DFT results

We ran GGA-PBE on Zn2SnSiO6 in R3 (remark: doubtful: it includes the strain energy of another functional's geometry) and found that its ΔH_f is -1.75 eV/atom.